First-principles data

Crystal; Case; Theory; Remark; Segregation energy relative to a substitutional site in bulk Mo (negative = favorable segregation) [eV]
Zn at the Σ17 (530)[001] symmetric tilt grain boundary in bcc Mo; substituting for Mo 2.6 Å from the boundary plane, one solute atom per 0.87 nm²; r2SCAN; this method missed its lab check; -0.05